{"formula": "lattice diffusion of Pd in fcc Au", "xc": "RPBE", "remark": "the same calculation in r2SCAN missed its lab check", "activation energy for diffusion (including any defect formation energy) [eV]": 1.18}
{"formula": "Cu substituting for Al at the Σ9 (221)[1-10] symmetric tilt grain boundary in CsCl-type NiAl", "case": "one impurity atom per 0.74 nm²", "xc": "RPBE", "remark": "not checked against measurements; the cut leaves faces that lie above the crystal's plain ones", "change in Griffith work of interfacial separation per solute atom (Rice-Wang, negative if embrittling), solute at the energetically preferred site on either fracture surface [eV]": -0.20}
{"formula": "Li-P co-doped wurtzite GaN with 4.17% Li and 4.17% P on the cation sites", "case": "fully relaxed, single Ga44Li2P2N48 SQS", "xc": "DFT-LDA", "remark": "not checked against measurements", "static dielectric constant in the c-plane, strain-clamped": 10.15, "static dielectric constant along c at fixed strain": 11.11}
{"formula": "reaction Al(C2H5)3* + Ti(N(CH3)2)2Cl2* → Al(C2H5)3Cl* + Ti(N(CH3)2)2Cl* on Al-terminated γ-TiAl(110)", "xc": "harmonic transition-state theory on RPBE//rev-vdW-DF2", "remark": "close to its periodic image, so may depend on the cell's size; further bonds break past the saddle", "log₁₀(k1/s⁻¹), forward step, per site with θ = 1 for each adsorbed reactant, T = 200 °C": 0.4, "log₁₀(k1/s⁻¹), forward step, per site with θ = 1 for each adsorbed reactant, T = 300 °C": 2.6, "log₁₀(k1/s⁻¹), forward step, per site with θ = 1 for each adsorbed reactant, T = 400 °C": 4.1, "log10 of the backward rate constant in site⁻¹ s⁻¹ at 300 °C and unit coverages": -3.2}
{"formula": "interstitial Bi impurity in hydrogenated silicon carbonitride dielectric (amorphous SiCN:H, [H] = 39 at.%)", "case": "q = -1, EF = Eg/2 above the VBM, average of the lowest-energy sites of all cells", "xc": "r2SCAN+rVV10 on r2SCAN geometries", "remark": "not checked against measurements; the glass is a bond-switching model", "formation energy with μ_Bi = E(bulk Bi) [eV]": 1.82, "incorporation energy relative to an isolated Bi atom [eV]": -0.73}
{"formula": "Al substituting for Co at the coincidence interface of Si-terminated CoSi2(111) with two sheets of graphene", "case": "1.10 nm² per solute atom, 3:7 coincidence of surface unit cells, 10.9° in-plane rotation, strain in graphene of 0.1% and 0.1%", "xc": "r2SCAN+rVV10", "remark": "the same calculation in r2SCAN missed its lab check; an idealized interface, with no sites tried inside the graphene", "Δ(2γ_int) per solute atom in the Rice-Wang model, solute on the CoSi2 fracture surface (negative = embrittling) [eV]": -0.04, "change in work of separation per unit area, solute on the CoSi2 fracture surface [J/m^2]": -0.01}
{"formula": "HfO2", "sg": "Pca21", "case": "vacancy of O next to a vacancy of O, in its lowest form at each charge", "xc": "HSE06 hybrid DFT", "remark": "its two charges lie on unlike sites or axes; not checked against measurements", "thermodynamic transition level ε(0/-2) relative to the valence band maximum at a hydrostatic volumetric strain of -1.5% [eV]": 5.217, "thermodynamic transition level ε(0/-2) relative to the valence band maximum at a hydrostatic volumetric strain of +1.5% [eV]": 5.143, "ε(0/-2) − E_VBM at -2% biaxial (001) strain [eV]": 5.105, "ε(0/-2) − E_VBM at +2% biaxial (001) strain [eV]": 5.211, "Fermi level above EV at which the stable charge state changes between 0 and -2, at -1% strain under uniaxial stress along [100] [eV]": 5.131, "Fermi level above EV at which the stable charge state changes between 0 and -2, at +1% strain under uniaxial stress along [100] [eV]": 5.217}
{"formula": "SiOC(CH3)(CHC(CH3)(O))(a) fragmentation to acac(a) + Si(a) on (211)-oriented rhodium", "case": "acac: acetylacetonate", "xc": "optB88-vdW//rev-vdW-DF2", "remark": "the same calculation in rev-vdW-DF2 missed its lab check", "energy barrier for the surface reaction from the adsorbed initial state [eV]": 0.90}
{"formula": "clean (0001) facet of Co", "case": "reaction Hf(NMe2)4 → C8H23HfN4* + H* (by C-H scission; Hf(NMe2)4 = tetrakis(dimethylamido)hafnium) at a full inhibitor layer of acetic acid (bound by AcOH → C2H3O2* + ½ H2; 6.8 per nm²), less one molecule per cell,, 10 Pa gas pressure, 1.47 nm² cell", "xc": "transition-state theory on rev-vdW-DF2//r2SCAN+rVV10", "remark": "not checked against measurements; an unconfirmed saddle; with estimated vibrations", "activation energy of the reaction from the adsorbed state, from the local Arrhenius slope at 250 °C [eV]": 1.58, "log10 of the first-order rate constant for reaction of the adsorbed species, in s⁻¹, at 250 °C": -5.4, "base-10 logarithm of the reactive sticking coefficient, 250 °C": -18.5}
{"formula": "tetragonal hafnium orthosilicate (HfSiO4)", "sg": "#141", "case": "Ta substituting for Hf (Ta_{Hf})", "xc": "DD-RSH-CAM", "r_min(Ta–O), charge state q = +1 [Å]": 2.04, "magnitude of the Ta displacement from its lattice site for defect charge +1 [Å]": 0.00, "r_min(Ta–O), charge state q = 0 [Å]": 2.13, "magnitude of the Ta displacement from its lattice site for defect charge 0 [Å]": 0.00, "r_min(Ta–O), charge state q = -1 [Å]": 2.12, "magnitude of the Ta displacement from its lattice site for defect charge -1 [Å]": 0.18}
{"formula": "aqueous ZrF3-OZr(OH)3 + HF + H3O⁺ reaction (Zr–O cleavage, ZrO2 cluster model)", "case": "3 extra explicit H2O, [etchant] = 1 M (pre-associated), not the lowest path found, metal first coordinates the incoming group", "xc": "ωB97M-V/C-PCM//B3LYP-D4", "remark": "this method missed its lab check; the metal has fewer neighbors than in many solids, so may react far more easily than its film; the metal may hold too few waters; ωB97M-V's barriers on metals are below measured ones; forms with a further bridge, which can be much lower, were left out", "activation free energy at 25 °C (largest rise from the reactants or any earlier minimum) [kJ/mol]": 66.4}
{"formula": "TiO2 in non-crystalline form", "case": "reaction Ti-O + HF → Ti-F + H-O of one molecule with one Ti-O bond, breaking one 1.88 Å bond, chosen for its low saddle-point energy, between an attacked Ti with 6 O ligands and a leaving O linking 3 Ti at 94° and 131° to the bond", "xc": "r2SCAN+rVV10", "remark": "this method missed its lab check on reaction energies; a learned potential made the glass; other bonds change too; the search is unsure in glasses with a metal; the attacked bond doesn't fully break", "reaction energy ΔE referenced to the isolated molecule and the bare glass, negative if favorable [eV]": -0.50}